Formula; System; Functional; Remark; Energy of the transition state relative to the gas-phase reactant [eV]
the reaction Ru(dmpd)2* → Ru(CH3C(CH)CHC(CH2)CH3)(dmpd)* + H* on Ru(0001) precovered with 3.8 NH per nm²; 1.59 nm² cell, dmpd: 2,4-dimethylpentadienyl; rev-vdW-DF2; "this method missed its lab check on clean surfaces' barriers; the barrier may be too low, as DFT didn't follow the whole path; any barrier to entering the layer is left out"; -0.15
dissociation of adsorbed (CH3)3CNH2 into adsorbed CH3C(CH2)(CH3)NH2 and H on PF3-precovered Mo(110) (3.6 PF3 per nm²); surface cell area 1.12 nm²; rev-vdW-DF2; "this method missed its lab check on clean surfaces' barriers; any barrier to entering the layer is left out"; -1.12
the reaction AlH2F* → AlHF* + H* on Rh(111); -; r²SCAN+rVV10//rev-vdW-DF2; "the same calculation in rev-vdW-DF2 missed its lab check; the slab's lower magnetic state isn't used"; -4.07